We ran r2SCAN with spin–orbit coupling on K2CaAs2O7 (space group P21/c, #14) and found that its r²SCAN energy gap with spin-orbit interaction is 4.58 eV. When ScPSe2S2 (space group P-1, #2) is calculated with r2SCAN with spin–orbit coupling, the r²SCAN energy gap with spin-orbit interaction is 1.61 eV. When C10H10Cl2N2 (space group P-1, #2) is calculated with r2SCAN with spin–orbit coupling, the r²SCAN energy gap with spin-orbit interaction is 3.77 eV. We ran r2SCAN with spin–orbit coupling on SrLaAgTeS2 (space group Cmcm) and found that its r²SCAN energy gap with spin-orbit interaction is 1.45 eV.